Calculated properties

The reaction MoOCl4 → MoOCl3* + Cl* (dissociative adsorption) on uncovered Cu(111) surface (surface supercell of 0.88 nm²) was studied in rev-vdW-DF2//r2SCAN+rVV10 (remark: r2SCAN+rVV10 missed its lab check on barriers; a higher saddle may lie on the way; the saddle covers only a later part of the step; the saddle covers only part of the step), where its energy barrier of the reverse step equals 0.05 eV. Within RPBE//r2SCAN+rVV10, the reaction O-H* + HfCl4 → O-HfCl3* + HCl (first ligand exchange) on hydroxylated m-ZrO2(001) (7.5 bridging OH nm⁻²) (surface supercell of 1.07 nm²) (remark: r2SCAN+rVV10 missed its lab check on barriers; a higher saddle may lie on the way; a lower path may exist; the saddle covers only a later part of the step; the saddle covers only part of the step) is found to have a reverse barrier from the adsorbed products of 0.70 eV. The reaction HfCl4 → HfCl3* + Cl* (dissociative adsorption) on bare β-phase Si3N4 (0001) surface (surface supercell of 1.50 nm²) was studied in HSE06-D3(BJ)//r2SCAN+rVV10 (remark: r2SCAN+rVV10 missed its lab check on barriers; a higher saddle may lie on the way; other bonds change too; the saddle covers only a later part of the step; the saddle covers only part of the step), where its energy barrier of the reverse step equals 2.21 eV. Within RPBE//r2SCAN+rVV10, the etch step *NH + HF(g) → F (on 1 W) + *NH-H (HF splitting its H-F bond; once the site has reacted with 1 HF) on bare tetragonal W2N(001), of the β-Mo2N type (1.46 nm² cell) (remark: not checked against measurements; a higher saddle may lie on the way; its electronic state is in doubt; the saddle covers only a later part of the step; the saddle covers only part of the step; the surface is metastable, as it has a lower form) is found to have an Eb,rev of 1.61 eV. Within ωB97M-V//r2SCAN+rVV10, the reaction O-AlMe2* + H2O → O-AlMe(OH)* + CH4 (co-reactant's ligand exchange; following O-H* + AlMe3 → O-AlMe2* + CH4; the grafted Al is bonded to one O and one OH of the surface) on amorphous HfO2 with 6.7 OH per nm² (1.19 nm² cell) (remark: r2SCAN+rVV10 missed its lab check on barriers; a higher saddle may lie on the way; one patch of a glass that a learned potential made; other bonds change too; the barrier may be largely the molecule's release from another site) is found to have a back-reaction barrier (largest minimum-to-saddle climb) of 1.31 eV. a near-interfacial O vacancy in the am-Al2O3/SnO(001) heterostructure (2.7 Å into the amorphous Al2O3 from interface 1, total charge 0, reaction: the O vacancy + H2 → 2 H on its cations) was studied in HSE06+D3(BJ) (remark: one path at one site in one model; the products have a lower arrangement; not checked against measurements), where its ETS − EFS equals 1.55 eV and its reaction energy ΔEr (EFS − EIS) equals -1.06 eV. Within RPBE//r2SCAN+rVV10, the etch step (*Si)GeCl3 + Cl(g) → *Si• + GeCl4(g) (Cl• breaking the last Ge-Si back bond, from the Ge side) on Si(111), with one H on each top Si atom (1.15 nm² cell) (remark: r2SCAN+rVV10 missed its lab check on barriers; its electronic state is in doubt; semilocal DFT tends to lower or remove radicals' barriers) is found to have a reverse barrier from the adsorbed products of 1.31 eV and a highest overall barrier between any state and a later state, with the desorption step counted of 0.28 eV. The etch step *Ga + *NH2 + HF(g) → *Ga-F + NH3(g) (HF turning NH2 into NH3; once the site has reacted with 1 HF) on GaN(10-10), with one F on each top Ga and one H on each top N (0.99 nm² cell) was studied in HSE06-D3(BJ)//r2SCAN+rVV10 (remark: not checked against measurements; a higher saddle may lie on the way; the saddle covers only a later part of the step; the saddle covers only part of the step), where its reverse barrier from the adsorbed products equals 1.15 eV. The reaction O-SiH2(NHtBu)* + MeOH → O-SiH2(OMe)* + tBuNH2 (co-reactant's ligand exchange; following O-H* + SiH2(NHtBu)2 → O-SiH2(NHtBu)* + tBuNH2; the grafted Si is bonded to one O of the surface) on α-cristobalite SiO2(101) with 4.9 single silanols per nm² (1.63 nm² cell) was studied in RPBE//r2SCAN+rVV10 (remark: r2SCAN+rVV10 missed its lab check on barriers; a higher saddle may lie on the way; the by-product is still bonded; the saddle covers only part of the step), where its reverse barrier from the adsorbed products equals 0.21 eV. The reaction Cu(acac)2 → Cu(acac)* + acac* (dissociative adsorption) on uncovered Al(111) surface (surface supercell of 1.10 nm²) was studied in r2SCAN+rVV10 (remark: this method missed its lab check on barriers; a barrierless path may exist; a higher saddle may lie on the way; crowded by its periodic images; the saddle covers only a later part of the step; the saddle covers only part of the step), where its energy barrier of the reverse step equals 0.48 eV. Within rev-vdW-DF2//r2SCAN+rVV10, the reaction SiH4(g) + H* → SiH3* + H2(g) (exchange with a surface group; the molecule's H atom bonds to the surface group's H atom, and the rest of the molecule stays on the surface) at a surface P atom on H-covered InP(001)-2×2 (one H on each dimer, 1.39 nm² cell) (remark: not checked against measurements) is found to have a reverse barrier from the adsorbed products of 1.31 eV. Within HSE06-D3(BJ)//r2SCAN+rVV10, the reaction O-H* + AlMe3 → O-AlMe2* + CH4 (first ligand exchange) on hydroxylated hexagonal La2O3(0001) (10.0 OH nm⁻²) (surface supercell of 1.20 nm²) (remark: r2SCAN+rVV10 missed its lab check on barriers; other bonds change too) is found to have a reverse barrier from the adsorbed products of 1.87 eV. Within rev-vdW-DF2//r2SCAN+rVV10, the reaction C(CH3)3* → H* + CH2C(CH3)2(g) (β-hydride elimination; the group's β H atom goes to a surface As atom that is two bonds from its site) at the two atoms of one dimer (As-C(CH3)3 and bare As) on otherwise clean GaAs(001)-c(4×4)β (the block's central dimer, A_cell = 1.28 nm²) (remark: not checked against measurements; a higher saddle may lie on the way; other bonds change too; the saddle covers only part of the step) is found to have a reverse barrier from the adsorbed products of 0.43 eV. the AsGaIn≡As• defect near the interface of Al2O3 on As-ended In0.5Ga0.5As(001) (1.3 Å into the In0.5Ga0.5As from interface 1, the upper As-terminated (001) face of In0.5Ga0.5As against Al2O3, total charge -1, reaction: As-H → bare As + H in a nearby bond) was studied in r2SCAN (remark: one path at one site in one model; the bonds that change differ from those named; an end point may not be fully relaxed; may include a change elsewhere in the stack; more than one step, with one saddle converged; the path dips below its end; not checked against measurements), where its ETS − EFS equals 0.54 eV. Within HSE06-D3(BJ)//r2SCAN+rVV10 with a CCSD(T) cluster correction, the reaction SnH3* + H* → SnH2* + H2(g) (elimination from an adsorbed fragment; the group's H leaves with the other site's H) at the two atoms of one dimer (Ge-SnH3 and Ge-H) on H/Ge(001)-(2×1), H-covered everywhere but the reaction site (surface supercell of 2.56 nm²) (remark: not checked against measurements; the path's product lies well above the lowest) is found to have a reverse barrier from the adsorbed products of 0.17 eV. an O vacancy near the interface of amorphous La2O3 on amorphous SiO2 (1.2 Å into the amorphous SiO2 from interface 1, total charge 0, reaction: Si-Si + a free H atom → Si• + H-Si, or a bridge of H) was studied in r2SCAN+rVV10 (remark: one path at one site in one model; may include a change elsewhere in the stack; not checked against measurements), where its ETS − EFS equals 1.25 eV. Within HSE06-D3(BJ)//r2SCAN+rVV10, the reaction CH3* + H* → CH4(g) (recombinative desorption) at two neighbouring top atoms (C-CH3 and C-H) on otherwise H-covered diamond(111) (0.88 nm² cell) (remark: r2SCAN+rVV10 missed its lab check on barriers; a spin crossing wasn't calculated; a structure isn't fully relaxed) is found to have a reverse barrier from the adsorbed products of 0.67 eV. The etch step *AlF2 + HF(g) → *AlF2-F + H (on 1 O), where F is shared with Al (HF splitting its H-F bond; once the site has reacted with 2 HF) on clean (1-102) face of α-phase Al2O3 (in-plane cell area of 1.22 nm²) was studied in r2SCAN+rVV10 (remark: not checked against measurements; a barrierless path may exist; a higher saddle may lie on the way; the saddle covers only a later part of the step; the saddle covers only part of the step), where its Ea (reverse) equals 0.19 eV. Within rev-vdW-DF2//r2SCAN+rVV10, the ligand transfer F* + HI → I* + HF, which hands I to a top Sc atom (originally bonded to 5 F) on fivefold-coordinated site on ScF3(100) (cell area 1.62 nm²) (remark: r2SCAN+rVV10 missed its lab check on barriers; a barrierless path may exist; a higher saddle may lie on the way; the saddle covers only a later part of the step; the saddle covers only part of the step; the saddle may be that of another motion) is found to have a reverse barrier from the adsorbed products of 0.10 eV. a Si dangling bond (backed by three O) near the interface of SiO2 on Si(001) (model 3) (3.6 Å into the amorphous SiO2 from interface 2, total charge 0, reaction: Si• + H2O → Si-OH + H) was studied in HISS (remark: one path at one site in one model; the bonds that change differ from those named; the products have a lower arrangement; not checked against measurements), where its ETS − EFS equals 1.04 eV. a Si3≡Si• dangling bond near the HfO2/Si(001) interface (0.7 Å into the Si from interface 2, the lower (001) face of Si against HfO2, total charge 0, reaction: Si-Cl + H2O → Si-OH + HCl) was studied in HISS (remark: one path at one site in one model; an end point may not be fully relaxed; the path dips below its end; not checked against measurements), where its ETS − EFS equals 1.30 eV and its reaction energy ΔEr (EFS − EIS) equals -0.29 eV. Within HSE06-D3(BJ)//r2SCAN+rVV10, the etch step *GeBr2 + HBr(g) → *GeBr2-Br + H (on 1 O) (HBr splitting its H-Br bond; once the site has reacted with 2 HBr) on bare rutile GeO2(110) (1.07 nm² cell) (remark: not checked against measurements; other bonds change too; sensitive to the slab's thickness; the product isn't quite the equation's) is found to have an Ea (reverse) of 0.43 eV. Within rev-vdW-DF2//r2SCAN+rVV10, the reaction GaCl3(g) → GaCl2* + Cl* (dissociative adsorption; GaCl2 goes to the N rest atom and Cl to the Al adatom) at an adatom and the nearest rest atom (bare Al and bare N) on clean AlN(000-1) with a 2×2 Al-adatom reconstruction (surface supercell of 1.00 nm²) (remark: r2SCAN+rVV10 missed its lab check on barriers; other bonds change too) is found to have an energy barrier of the reverse step of 0.03 eV. an ordinary bond between two C atoms close to where SiO2 meets the polar faces of 4H-SiC (interface model 4) (1.1 Å into the 4H-SiC from interface 1, the Si face, (0001), of 4H-SiC against SiO2, total charge 0, reaction: C-C + H2S → C-SH + H-C) was studied in HISS (remark: one path at one site in one model; an end point may not be fully relaxed; more than one step, with one saddle converged; the path dips below its end; not checked against measurements), where its ETS − EFS equals 2.08 eV.